DFT results

Within r²SCAN+rVV10, Zn₅NiO₆ (C2/m) is found to have an E_form of -1.52 eV atom⁻¹.